First-principles data

crystal; space group; system; functional; remark; result
rutile germanium dioxide; -; complex of a substitutional fluorine impurity at the oxygen site and a substitutional nitrogen impurity at the oxygen site, minimum-energy configuration at every charge state; HSE06; not checked against measurements; "relaxation volume (charge +1, Fermi level at the valence band top) 3.8 Å³; relaxation volume (charge +1, Fermi level at the conduction band bottom) 12.3 Å³"
a-Si3N4 slab terminated by NH2 (4.3 nm⁻²) and NH (4.3 nm⁻²); -; "reaction C2H2N3* + H* → triazole at a full inhibitor layer of 1,2,4-triazole (bound by triazole + NH2* → C2H2N3* + NH3; 3.4 per nm²), lateral cell area: 1.16 nm²"; transition-state theory on ωB97M-V//r2SCAN+rVV10; "r2SCAN+rVV10 missed its lab check on layers' densities and losses; its edge-sharing tetrahedra may be unusually reactive; one patch of a glass that a learned potential made; the slab has a lower form"; "Arrhenius activation energy of desorption of the gaseous product (250 °C) 2.01 eV; log10 of the rate constant of desorption of the gaseous product in s⁻¹ (250 °C) -1.4"
bare Ru(0001) surface; -; "reaction [C2H5O]* + HfCl4 → Cl* + [C2H5O]HfCl3 at a full inhibitor layer of ethanol (bound by EtOH → C2H5O* + ½ H2; 5.7 per nm²), lateral cell area: 1.57 nm²"; rev-vdW-DF2//r2SCAN+rVV10; "not checked against measurements; the separated products may be too high"; reaction energy (from the separated reactants to the separated products) -0.10 eV
low quartz (silica); -; complex of a substitutional carbon impurity at the oxygen site and hydrogen in an interstitial position, charge 0, spin 1/2, about C1 symmetry, nucleus: C with 1 H at 1.08 Å and 2 Si at 1.80 Å, part of the defect and with the most spin; HSE06; -; "isotropic ¹³C hyperfine coupling a 65.1 MHz; axial ¹³C hyperfine coupling b (A∥ = a + 2b) 72.3 MHz; net spin on the atom (in its Voronoi cell) 0.784 electrons; net s spin on the atom (in its PAW sphere) 0.023 electrons; net p spin on the atom (in its PAW sphere) 0.402 electrons"
O_Si defect 0.6 Å beneath the Co/Si-terminated (100) surface of CoSi; -; structural relaxation displaces oxygen from the site; RPBE on rescaled rev-vdW-DF2 geometries; "the same calculation in rev-vdW-DF2 missed its lab check on pure metals; the clean slab may be magnetic"; substitution energy (O taken from gaseous H2O minus H2, Si returned to solid Si) 2.07 eV
Y-doped wurtzite GaN with Y on 25% of cation sites; -; relaxed lattice parameters and positions (zero stress), one Ga36Y12N48 SQS, no configurational averaging; r2SCAN; the same calculation in r2SCAN+rVV10 missed its lab check; "optical permittivity perpendicular to c 5.88; optical permittivity along c 5.93"
gas-phase ion-pair formation e⁻ + SnF(dmamp) → Sn(dmamp)⁺ + F⁻ + e⁻; -; dmamp: 1-dimethylamino-2-methyl-2-propoxo; ωB97M-V//ωB97X-D3(BJ); not checked against measurements; thermochemical threshold energy at 0 K 7.52 eV
Hf(OiPr)4 adsorbed on bare TiN(100); -; molecular adsorbate, areal density 0.56 nm⁻²; rev-vdW-DF2; "the same calculation in r2SCAN+rVV10 missed its lab check; counts from the monomer, though the vapour can be largely dimers"; adsorption energy (negative if bound) -3.39 eV
SiF2N(CH3)2(a) → N(CH3)2(a) + SiF2(a) at the Si-terminated Mo3Si(110) surface; -; -; rev-vdW-DF2; not checked against measurements; reaction energy (each species adsorbed separately) 0.66 eV
free pair of neutral iron and krypton atoms; -; lowest electronic state found, relative to the separated-atom limit; scalar-relativistic PBE0; not checked against measurements; "interaction energy (2 Å apart) 2.156 eV; interaction energy (2.2 Å apart) 1.140 eV; interaction energy (2.4 Å apart) 0.682 eV; interaction energy (2.6 Å apart) 0.445 eV; interaction energy (2.8 Å apart) 0.298 eV; interaction energy (3 Å apart) 0.195 eV"
rock-salt TiC; Fm-3m; averaged over orientations, single crystal with fully diffuse surfaces; PBEsol + a Boltzmann size-effect model; "not checked against measurements; its bulk resistivity comes from a calculation that missed its lab check"; "square-wire resistivity at 295 K (5 nm wide) 59.2 μΩ cm; square-wire resistivity at 295 K (10 nm wide) 35.9 μΩ cm; square-wire resistivity at 295 K (20 nm wide) 23.9 μΩ cm; square-wire resistivity at 295 K (50 nm wide) 16.6 μΩ cm"
adsorbate-free Si(100) with buckled Si-Si dimers in a p(2×2) arrangement; -; "C atom (bonded to H and 2 C; one of 4 alike) of intact adsorbed MgCp2, adsorbate coverage of 0.85 per nm²"; r2SCAN on r2SCAN+rVV10 geometries; "partly dissociated, with a bond stretched by over 18%; less sure, as electrons probably drifted into a level that the hole pulls down"; "Bader charge of C (with the core hole, counting its charge) -1.24 e; adsorbate's gain of Bader electrons with the core hole (which overstates the charge transfer) 0.38"